According to r²SCAN+rVV10, rhombohedral HoTeF (R-3m) has an atomic volume of 25.1 Å³/atom.
At the r²SCAN level, MnNbO4 (I41md) shows a magnetic moment of 0.67 μB/atom.
According to r²SCAN+rVV10, rhombohedral silver aluminum disulfide (R-3m) has a calculated density of 4.81 g/cc, an energy above the convex hull of competing phases of 78 meV per atom and a cohesive energy per atom of 4.09 eV/atom. Experiment gives AgAlS2 (chalcopyrite, I-42d) a density of 3.94 g/cm³.
According to r²SCAN, cubic Eu3SbBr3 (Pm-3m) has a calculated density of 5.39 g/cc, an energy above the convex hull of competing phases of 9 meV per atom, a cohesive energy per atom of 3.82 eV/atom and a density of states at the Fermi level of 0.03 per eV per atom.